First-principles data

With harmonic transition-state theory on optB88-vdW//rev-vdW-DF2, we obtain for the reaction Mo(CH2CHCH2)Cp(CO)2* → Mo(CH2CCH2)Cp(CO)2* + H* on Mo(321) precovered with 10.8 H per nm² (1.67 nm² cell) (remark: the same calculation in rev-vdW-DF2 missed its lab check on clean surfaces' barriers; an adsorbate's ring lies on the surface, and has nearly left its metal; the barrier may be too low, as DFT didn't follow the whole path; may be too fast, as any rise to the separated fragments isn't counted) a log10 of the rate constant of the forward reaction in s⁻¹ at 200 °C of 13.0, a log10 of the rate constant of the forward reaction in s⁻¹ at 300 °C of 13.1 and a log10 of the rate constant of the forward reaction in s⁻¹ at 400 °C of 13.1.